Simulation summary

bare Mo(110) slab, reaction MoOCl4 → MoCl4* + O* at a full inhibitor layer of aniline (bound by aniline → C6H6N* + ½ H2; 2.6 per nm²), 1.54 nm² of surface per supercell; r2SCAN+rVV10 (remark: not checked against measurements); reaction energy from the separated reactants to the adsorbed products: -2.57 eV
elementary step *BH → *B + *H on Ru(10-11); r2SCAN+rVV10//rev-vdW-DF2 (remark: not checked against measurements); energy change of the surface reaction, each species adsorbed on its own: -0.60 eV